ordered Si$_{0.5}$Ge$_{0.5}$ (Imm2) | PBEsol | formation enthalpy 0.02 eV per atom
rock salt sodium fluoride, (001) surface plane, 4.7 Å film | rSCAN | E$_{vac}$ − E$_{CBM}$ 0.87 eV
Ga3 S4 Sb1 (I4/mmm) | LDA (remark: doubtful: it includes the strain energy of another functional's geometry) | formation enthalpy -0.40 eV per atom
ZrTi2N2O (I4mm), (110) surface, 8.7 Å film | revPBE (remark: doubtful: it includes the strain energy of another functional's geometry) | E$_{surf}$ 0.85 J m⁻²
Heusler ZrCu2Al (Fm-3m), (110) surface, 8.7 Å film | SevenNet-l3i5 (machine-learned potential) | E$_{surf}$ 1.51 J m⁻²
Cd1 Ni1 Sn2 (P-3m1), (10-10) surface plane, 14.6 Å film | PBEsol | work function Φ 4.30 eV
ordered InP$_{0.75}$As$_{0.25}$ (I2$_1$2$_1$2$_1$) | PBE | formation enthalpy -0.24 eV per atom
rock salt lead(II) selenide, neutral missing Pb atom, 32-atom cell, Se-rich | PBE (remark: doubtful) | ΔE$_f$ 1.13 eV